Calculated properties

We ran PBEsol+SOC on BaPdH6 (R-3m) (on the lattice of SrPdH6) and found that its calculated minimum direct band gap is 1.573 eV. We ran HISS on Ag2Ga2TeSe3 (C2) and found that its average volume per atom is 26.1 Å³ per atom. We ran HSE12s on CuCd2GaTe4 (I-4) and found that its calculated minimum direct band gap is 1.397 eV, its mh* (harmonic average over directions) is 0.219 m0, its isotropic shear modulus μ (Hill approximation) is 19.77 GPa, its E_VRH is 51.69 GPa, its C11 is 62.35 GPa and its C12 is 36.79 GPa. We ran HSE06 on NbRuIrMo (Pmmm) and found that its heat of formation is -0.28 eV per atom.